DFT results

Task: estimate the scalar-relativistic PBE0 result for an isolated pair of neutral Mg and Xe atoms (lowest electronic state found, classical scattering by the repulsive part of the potential, by centre-of-mass energy) (remark: not checked against measurements).
Answer: momentum-transfer cross section (at 100 eV) 4.23 Å², momentum-transfer cross section (at 300 eV) 2.38 Å², momentum-transfer cross section (at 1000 eV) 1.19 Å² and momentum-transfer cross section (at 3000 eV) 0.554 Å²

Task: estimate the RPBE on r²SCAN+rVV10 geometries result for Ti single atom on free-standing 1L h-BN with a four-atom vacancy cluster (one N plus three neighbours) whose 6 rim atoms are substituted by O (remark: not checked against measurements).
Answer: barrier to pass through the sheet from where it lands 0.28 eV